[PBEsol] CeBiTe (cerium bismuth telluride) [P4/nmm], -1.5% (100) biaxial strain (remark: doubtful): density of states within about 0.2 eV of the Fermi level = 3.119 states/eV per atom
[PBEsol] CsSrH3 (cesium strontium hydride) [Pm-3m], uniaxial strain ∥ [001]: +1%: volume = 22.3 Å³ per atom
[PBEsol] NiPd7B4 (nickel palladium boride) [Cm], uniaxial strain ∥ [001]: -0.8%: density of states within about 0.4 eV of the Fermi level = 0.285 states/eV per atom, energy relative to the unstrained cell = 0.531 meV/atom, uniaxial stress, positive in tension = -1.708 GPa
[HSE06] Cu5Al3 intermetallic [P3m1]: calculated band gap = 0.00 eV